Computed values

With PET-MAD-S 1.6 (machine-learned potential), we obtain for ScB4N5 (Imm2, orthorhombic) a ΔE_f of -1.10 eV atom⁻¹.
With MACE-MPA-0 (machine-learned potential), we obtain for Fe5RhPd2 (I4/mmm, tetragonal) a ΔE_f of 0.02 eV atom⁻¹.
With LDA, we obtain for KTaSe2 (P6_3/mmc, hexagonal) a ΔE_f of -1.02 eV atom⁻¹.
Calculations on LaZnHfAs3 (P2_1/m, monoclinic) with PET-MAD-S 1.6 (machine-learned potential) yield a ΔE_f of -1.10 eV atom⁻¹.
With SOGGA, we obtain for PbCd6S3Se4 (R3m, rhombohedral) (remark: doubtful: it includes the strain energy of another functional's geometry) a ΔE_f of -0.47 eV atom⁻¹.
With PET-MAD-S 1.6 (machine-learned potential), we obtain for Cs2SiCl5Br (I4mm, tetragonal) a ΔE_f of -1.76 eV atom⁻¹.
With PET-MAD-S 1.6 (machine-learned potential), we obtain for Sn4ZnSeTe4 (R3m) (remark: doubtful: it relaxed to a cell whose proportions differ from the given one's by over 8%) a ΔE_f of -0.30 eV atom⁻¹.
With rev-vdW-DF2, we obtain for Mo2TiSe6 (P-31m, trigonal) a ΔE_f of -0.68 eV atom⁻¹.
Calculations on Sr2ZrNbO6 (I4/m, tetragonal) with TM (remark: doubtful: it includes the strain energy of another functional's geometry) yield a ΔE_f of -3.16 eV atom⁻¹.
Calculations on HfTiSi4C6 (Cm, monoclinic) with MACE-MPA-0 (machine-learned potential) yield a ΔE_f of -0.05 eV atom⁻¹.
Calculations on C4H4Br2HgN2 (C2/c, monoclinic) with rVV10 yield a ΔE_f of -0.14 eV atom⁻¹.
Calculations on LaAgIn2Al (I-4m2) with PBEsol+D3 yield a ΔE_f of -0.41 eV atom⁻¹.
With HSE06, we obtain for Sc3CP (Cmcm, orthorhombic) a ΔE_f of -1.05 eV atom⁻¹.
Calculations on Pt5AuP (P4/mmm, tetragonal) with PBEsol yield a ΔE_f of -0.18 eV atom⁻¹.
Calculations on Sc2Pb3Ge (Pm, monoclinic) with HSE06 (remark: doubtful: it includes the strain energy of another functional's geometry) yield a ΔE_f of -0.30 eV atom⁻¹.
Calculations on Pb5Cd2Se2Te5 (R3m) with MACE-MPA-0 (machine-learned potential) yield a ΔE_f of -0.43 eV atom⁻¹.